Task: estimate the ωB97M-V/SMD//B3LYP-D4 result for TS2 for cleavage of the Si–N bond of SiF₃–NHSiH₃ (silicon nitride cluster model) by aqueous HF (3 further explicit waters, etchant at 1 mol/L, associative path; at this point: 2 H transfers).
Answer: Si-N WBO (bond to leaving group) 0.63, intrinsic atomic orbital partial charge on the central silicon atom 2.03 e and leaving N atom charge (IAO) -1.09 e

Q: What does RPBE//r2SCAN+rVV10 give for the reaction O-H* + W(NtBu)2(NMe2)2 → O-W(NtBu)2(NMe2)* + HNMe2 (first ligand exchange) on hydroxylated α-Al₂O₃(0001) with 15.3 bridging OH/nm² (1.37 nm² surface cell) (remark: r2SCAN+rVV10 missed its lab check on barriers; a lower path may exist)?
A: The forward reaction barrier from the adsorbed state is 1.84 eV and the E_TS − E(separated reactants) is 2.45 eV.

Task: estimate the ωB97M-V//ωB97X-D3(BJ) result for the gas-phase dissociation GeCl(NMe2)2⁻ → Ge(NMe2)2⁻ + Cl (remark: not checked against measurements).
Answer: ΔE of dissociation at 0 K 4.66 eV

Task: estimate the r2SCAN+rVV10 result for F on Se's site in 2H-MoSe2 in P63/mmc.
Answer: unpaired electron count at charge +1 0.0, unpaired electron count at charge 0 1, unpaired electron count at charge -1 0.0 and m_loc(F), q = 0, PAW-sphere projection 0.04 Bohr magnetons

Q: What does r2SCAN+rVV10//rev-vdW-DF2 give for the reaction TaF5(g) + 13/2 Si2H6(g) → TaSi2(s) + 5/4 SiF4(g) + 39/4 SiH4(g) (remark: this method missed its lab check, putting depositions too far uphill)?
A: The electronic energy of reaction is -3.91 eV, the Δ_rG at 200 °C, p_i = 1 bar for every gas is -5.29 eV, the Δ_rG at 300 °C, p_i = 1 bar for every gas is -5.55 eV and the Δ_rG at 400 °C, p_i = 1 bar for every gas is -5.78 eV.

Q: What does LAK on r2SCAN geometries give for an O atom (bonded to 3 Ga; 3.00 Å from the defect) at an O vacancy holding two H (charge +2; as one H on metal and a hydroxyl; the missing O was bonded to 1 In, 2 Ga and 1 Zn; nearest metals Zn at 1.8 Å, In at 2.0 Å, Ga at 2.4 Å, Ga at 2.8 Å and Ga at 3.2 Å) in amorphous In-Ga-Zn oxide (In:Ga:Zn = 1:2:1) (remark: such values missed their lab check; a learned potential made the glass; includes a lasting rearrangement of the glass)?
A: The ¹⁷O quadrupole coupling C_Q (eQV_zz/h) is 4.08 MHz.

Task: estimate the harmonic transition-state theory on rev-vdW-DF2 result for the reaction AlH2F* → AlHF* + H* on Al/Rh-terminated RhAl(110) (remark: this method missed its lab check on barriers; a bond is so stretched that an adsorbate may be little more than its pieces).
Answer: 300 °C reverse rate constant per site at unit coverages, log10(k/s⁻¹) 11.7

Task: estimate the LDA result for Sn-doped polar orthorhombic (Pca2_1) Hf₀.₅Zr₀.₅O₂ with Sn on 6.25% of the cation sites and uncompensated vacancies on 1.56% of the O sites (zero stress, single Hf₁₅Zr₁₅Sn₂O₆₃ SQS, single domain, axis 1 ∥ long axis, axis 3 ∥ P (fluorite reference)) (remark: not checked against measurements).
Answer: stiffness tensor element c11 383 GPa, stiffness tensor element c22 377 GPa, stiffness tensor element c33 369 GPa, stiffness tensor element c23 125 GPa, stiffness tensor element c13 116 GPa and stiffness tensor element c12 150 GPa